Computed values

| formula | symmetry | system | functional | remark | result |
|---|---|---|---|---|---|
| second transition structure in the reaction where HF cleaves the Si–N bond of Si(NH2)(OH)2–N(SiH3)2 (a molecular model of silicon nitride) in water | - | 3 further explicit waters, etchant at 1 mol/L, associative path; at this point: H transfer | B3LYP-D4/C-PCM | - | length of the Si–N bond to the leaving group 1.949 Å; magnitude of the imaginary vibrational frequency 434 cm-1 |
| gaseous Ni(CO)(PMe3) | - | name: carbonyl(trimethylphosphine)nickel | binary-encounter-Bethe (BEB) theory on Hartree-Fock orbitals with an ωB97M-V threshold | not checked against measurements; its ionization threshold is unsure; Hartree-Fock's electronic state may differ from DFT's | electron-impact total ionization cross section (TICS) at 50 eV 16.6 Å²; electron-impact total ionization cross section (TICS) at 70 eV 18.1 Å²; electron-impact total ionization cross section (TICS) at 100 eV 18.1 Å²; electron-impact total ionization cross section (TICS) at 200 eV 15.3 Å²; electron-impact total ionization cross section (TICS) at 500 eV 9.62 Å²; electron-impact total ionization cross section (TICS) at 1000 eV 6.04 Å² |
| adsorbate-free Cu(111) | - | surface Cu atom (bonded to 9 Cu, and to 2 F of the adsorbate; 0.1 Å above the adsorbate-free surface's top heavy atom) beside reacted F2 (split into 2 × F (on Cu)), 1.14 nm⁻² coverage | r²SCAN on r²SCAN+rVV10 geometries | other products may be lower | Q_Bader of Cu (ground state) 0.32 e; final-state partial charge on Cu from Bader analysis, including the charge of the core hole 0.82 e |
| the gas-phase dissociation Co(MeCp)(CO) → Co(MeCp) + CO | - | - | ωB97M-V//ωB97X-D3(BJ) | not checked against measurements; far from the other functionals | BDE at 0 K 1.82 eV |
| V_O near the interfaces of a HfO2/SiO2 bilayer on Si(110) | - | within the amorphous HfO2 layer, at a distance of 2.9 Å from its first boundary with SiO2 (interface 2), site with 4 nearest-neighbor Hf | HSE06 | one site in one model; one charge is only metastable; the glass itself may hold the carrier; the defect moves or rebonds away from this site; a nearby site is lower; a lower state of another sort isn't counted; a lower structure may be missing; this method missed its lab check | ε(+2/0) − E_VBM, Si 2.03 eV; separation of the Si conduction-band bottom from the +2/0 charge-state transition level, E_CBM − ε -0.91 eV; +2/0 CTL referenced to the VBM of amorphous SiO2 5.75 eV; CTL (+2/0) depth below the a-SiO2 CBM 1.72 eV; +2/0 CTL referenced to the VBM of amorphous HfO2 4.80 eV; CTL (+2/0) depth below the a-HfO2 CBM 0.76 eV |
| gas-phase dissociative electron attachment e⁻ + AlHMe2 → AlHMe + CH3⁻ | - | - | r²SCAN-D4//ωB97X-D3(BJ) | not checked against measurements | thermochemical reaction threshold ΔE(0 K) 3.38 eV |
| monoclinic ZrO2 | P21/c | Co on Zr's site, net spin 4 μB at charge -1 and 3 μB at charge -2 | HSE06 + one-dimensional multiphonon theory | the host also self-traps holes; from an extrapolated curve; other routes probably dominate; depends on where the coupling is taken; such values missed their lab check badly, and real capture can be far faster | direct multiphonon hole capture cross-section at 300 K, charge state -2 1e-16 cm²; direct multiphonon hole capture cross-section at 150 K, charge state -2 6e-17 cm²; direct multiphonon hole capture cross-section at 450 K, charge state -2 2.6e-16 cm²; nonradiative hole capture coefficient at 300 K, direct multiphonon emission, for a centre initially in charge state -2 6.7e-10 cm³/s; Ea(σp) near 300 K, q = -2 before capture 0.05 eV |
| amorphous SiO2 with 4.1 OH per nm² | - | band of the O-H stretch of hydrogen-bonded OH bonded to Si (one mode per cell) at the reacting site after the step O-H* + SiPh(OMe)3 → O-SiPh(OMe)2* + MeOH, 1.5 nm² cell | PBEsol | such values missed their lab check in r2SCAN+rVV10; one small patch, and a learned potential made the glass; the product may have lower forms | harmonic frequency ω 3278 cm-1 |
| dissociation step *HCOOH → *HCO + *OH on the (0001) facet of Ru | - | - | optB88-vdW//rev-vdW-DF2 | not checked against measurements | reaction energy for separately adsorbed reactants and products -0.46 eV |
| gaseous AlF3(PMe3)⁺ | - | doublet, in loosely held pieces, cation of: trifluoro(trimethylphosphine)aluminium | ωB97X-D3(BJ) | - | charge on the Al atom from Hirshfeld population analysis (HPA) 0.87 e; minimum Hirshfeld charge on a single F atom -0.27 e; maximum Hirshfeld partial charge among the F atoms -0.26 e; Hirshfeld spin on Al 0.02; lowest integrated spin density on a single F atom (Hirshfeld partitioning) 0.00; highest Hirshfeld spin population among the fluorine atoms 0.02 |
| dissociative electron attachment to gas-phase Rh(NH2)2 producing Rh(NH2)⁻ and NH2 | - | - | CCSD(T)//ωB97X-D3(BJ) | not checked against measurements | thermochemical reaction threshold ΔE(0 K) 2.08 eV |
| Σ19 (532)[-111] symmetric tilt grain boundary in rock-salt TiN | - | - | r²SCAN + Landauer transport | this method missed its lab check on pure metals' clean boundaries; may not be converged | RA product 1.28 fΩ m²; mean electron reflectivity 62.1 %; area-normalised Landauer conductance, G/A 0.4857 ×10¹⁵ S/m² |
| SiO2-capped Si0.75Ge0.25(110) pseudomorphically strained to silicon | - | O atom (bonded to 2 Si at 1.62 to 1.69 Å with an angle of 126°; 3.2 Å from the defect's centre; 0.9 Å into the amorphous SiO2 from the interface) at a Si dangling bond (backed by two Si and one Ge) (charge -1; 0.6 Å into the Si0.75Ge0.25 from the interface) in a stack | HSE06 ΔSCF | atoms' shifts narrowly missed their lab check; one small model of the interface | O 1s chemical shift from the average binding energy in the bulk-like region of the amorphous SiO2 in the absence of the defect -1.63 eV |
| low-density a-InGaZnO4 (ρ = 5.24 g/cm³) | - | O atom (bonded to 1 In, 1 Ga and 1 Zn at 1.88 to 2.05 Å), quenched, defect-free, sample ID 8 | r2SCAN | such values missed their lab check; a learned potential made the glass | oxygen-17 quadrupolar coupling C_Q 4.94 MHz; EFG asymmetry parameter η 0.46 |
| gas-phase dissociative electron attachment e⁻ + ScCl2(OMe) → ScCl(OMe) + Cl⁻ | - | - | ωB97M-V//ωB97X-D3(BJ) | not checked against measurements | thermochemical reaction threshold ΔE(0 K) 1.64 eV |
| amorphous HfO2 with 6.7 OH per 100 Å² of surface | - | reaction [C4H10O3P]H* + Ru(EtCp)2 → [C4H10O3P]Ru(EtCp)* + EtCpH (Ru(EtCp)2 = bis(ethylcyclopentadienyl)ruthenium) at a full inhibitor layer of butylphosphonic acid (bound by BuPO3H2 + OH* → PC4H10O3* + H2O; 3.3 per nm²), 1.19 nm² supercell | optB88-vdW//r²SCAN+rVV10 | not checked against measurements; from a constrained structure, not a true saddle; one patch of a glass that a learned potential made | transition-state energy referenced to the reactants at infinite separation 1.69 eV; activation barrier from the adsorbed state 2.75 eV |
| Cu2O(100) with bridging OH at an areal density of 5.6/nm², standing in for copper's native oxide | - | H2 adsorbed on a full inhibitor layer of 3-hexyne (bound by hexyne + H* → C6H11*; 2.8 per nm²), 1.43 nm² surface unit cell, gas-phase pressure of 10 Pa | transition-state theory on HSE06-D3(BJ)//r²SCAN+rVV10 | r2SCAN+rVV10 missed its lab check on layers' densities and losses | log10(equilibrium coverage) of the molecularly adsorbed species at 250 °C, as a fraction of sites and with reactions neglected -8.1 |
| uncovered AlN (10-10) crystal face | - | etch step HCl(g) → Cl (on 1 Al) + H (on 1 N) (HCl splitting its H-Cl bond, starting over Al and N), 0.93 nm² surface cell | HSE06-D3(BJ)//r²SCAN+rVV10 | - | calculated gap between the highest occupied and lowest unoccupied levels of the thin slab before reaction, including surface states 3.89 eV; highest occupied level of the slab relative to the vacuum level before reaction -6.34 eV; vacuum-aligned LUMO level of the starting slab -2.45 eV; calculated Eg of the thin slab with adsorbed products, surface states included 3.48 eV |
| CH2CHC* → CH2* + CHC* on Co/Si-terminated CoSi(100) with 15.4 Si/nm² preadsorbed | - | surface cell area 1.17 nm² | rev-vdW-DF2 | not checked against measurements; the surface itself rearranges | reaction energy for separately adsorbed reactants and products -0.22 eV |
| gas-phase dissociation ZnMe(NEt2) → Zn(NEt2) + CH3 | - | - | r²SCAN-D4//ωB97X-D3(BJ) | not checked against measurements | BDE at 0 K 3.06 eV |
| B-doped wurtzite AlN with B on 25% of cation sites, confined to alternate (0001) planes | - | unstrained single-domain Al36B12N48 supercell | PBEsol | not checked against measurements | piezoelectric stress coefficient e33 1.61 C/m²; piezoelectric stress coefficient e31 -0.44 C/m²; piezoelectric stress coefficient e15 -0.31 C/m²; piezoelectric stress constant e31,f of a clamped thin film -0.92 C/m² |
| clean tungsten (110) surface | - | reaction [C3H9O3Si]* + Hf(NMe2)4 → NMe2* + [C3H9O3Si]Hf(NMe2)3* (Hf(NMe2)4 = tetrakis(dimethylamido)hafnium) at a full inhibitor layer of trimethoxy(phenyl)silane (bound by SiPh(OMe)3 → SiC9H13O3* + ½ H2; 1.3 per nm²), 1.48 nm² supercell | optB88-vdW//r²SCAN+rVV10 | not checked against measurements | reaction energy with the products still adsorbed, referenced to the separated reactants -1.40 eV |
| ScAl | Pm-3m | hydrogen hopping between interstitial positions, without tunneling correction, p(H2) = 1 bar, dilute limit assumed, compound formation ignored | RPBE + harmonic transition-state theory on rescaled r²SCAN geometries and vibrations | not checked against measurements | log10 permeability in atoms/(m·s) at 100 °C 11.3; log10 permeability in atoms/(m·s) at 400 °C 15.0; log10 permeability in atoms/(m·s) at 800 °C 16.7 |
| Si(100)-(2×1), with one H on each dimer atom | - | reaction SiHCl3 → SiHCl2* + Cl* (opening one of the surface's Si-Si bonds), 1.18 nm² cell, gas at 10 Pa | transition-state theory on HSE06-D3(BJ)//r²SCAN+rVV10 | r2SCAN+rVV10 missed its lab check on sticking probabilities; a lower path may exist; with estimated vibrations | base-10 logarithm of the per-site net rate in s⁻¹ at 150 °C, assuming no competing reactions -23.8; base-10 logarithm of the per-site net rate in s⁻¹ at 250 °C, assuming no competing reactions -19.2; base-10 logarithm of the per-site net rate in s⁻¹ at 350 °C, assuming no competing reactions -16.0; base-10 logarithm of the per-site net rate in s⁻¹ at 450 °C, assuming no competing reactions -13.7 |
| 4H-SiC | P63mc | Bi migration by the vacancy mechanism, path: the lowest for long-range travel within one plane, on Si's site, paired with a vacancy of Si, charge -2 | PBEsol | a rival form or path lies close; the supercell may bias an open shell's anisotropy; not checked against measurements | lowest principal value of the migration dipole tensor, P_saddle − ⟨P_ground⟩ with the ground state averaged over its orientations (positive when it dilates the lattice) -11.6 eV; ΔP2 (ΔP1 ≤ ΔP2 ≤ ΔP3), principal values of the saddle-point elastic dipole minus the orientation-averaged ground-state dipole, positive = expansive 13.3 eV; maximum eigenvalue of the elastic dipole difference P_saddle − ⟨Pgs⟩, with ⟨ ⟩ the average over orientations (positive = expansive) 33.0 eV |
| isolated Cr⁰–Cu⁰ atom pair | - | lab energies for Cr on stationary Cu, classical scattering off the repulsive wall of the lowest electronic state found | scalar-relativistic r²SCAN | not checked against measurements | nuclear stopping power per unit atomic number density at 182 eV 291 eV Å²; nuclear stopping power per unit atomic number density at 545 eV 531 eV Å²; nuclear stopping power per unit atomic number density at 1818 eV 942 eV Å²; nuclear stopping power per unit atomic number density at 5455 eV 1490 eV Å² |
| hydrogenated amorphous silicon nitride (a-SiN:H, 20 at.% H, Si44N62H26 supercell) | - | reaction Si-N + H2O → Si-OH + H-N of one molecule with one Si-N bond, a single typical 1.71 Å bond between the attacked Si (bound to 4 N) and the leaving N (bound to 3 Si, angles to the bond 111° and 131°) | PBE0-D3(BJ) on r²SCAN+rVV10 geometries | the glass is a bond-switching model | calculated band gap at Γ of the host cell before the molecule is added 6.01 eV; calculated reactant-state energy gap of the cell at the Gamma point (molecule alongside) 6.00 eV |
| bulk CoCl2 | R-3m | etch reaction CoCl2(s) + PEt3(g) → CoCl2(PEt3)(g) | r²SCAN+rVV10 | another spin state is close in energy | ΔE_rxn per atom removed (overall reaction) 0.63 eV |
| dissociation of adsorbed SiCH3 into adsorbed CH3 and Si on Ni/Si-terminated NiSi(111) | - | - | RPBE//rev-vdW-DF2 | not checked against measurements | reaction energy for separately adsorbed reactants and products -0.22 eV |
| O vacancy with added F near the interface of Al2O3 on GaN(0001) | - | 0.8 Å from the Ga-face GaN (0001) interface (interface 1) into the amorphous Al2O3 | HISS | one site in one model; not checked against measurements | F binding energy at fixed charge state q = +1 (free-atom reference, positive = bound) 6.74 eV; E_bind(F) (isolated-atom reference, exothermic positive, EF = E_CBM of GaN) 4.97 eV |
| gaseous SiH(NEt2)2⁺ | - | singlet, cation of: bis(diethylamido)hydridosilicon | ωB97X-D3(BJ) | - | center–ligand internuclear distance R(Si–H) 1.466 Å; center–ligand internuclear distance R(Si–N) 1.648 Å; bond angle ∠(H–Si–N) 116 °; N–Si–N valence angle 128 ° |
| gas-phase dissociation EtC≡CEt → CH3CH2CCCH2CH2 + H | - | parent molecule: 3-hexyne | CCSD(T)//ωB97X-D3(BJ) | not checked against measurements | BDE at 0 K 4.33 eV |